HfNbAg [P4/nmm]; GAM; atomic volume 19.5 Å³ per atom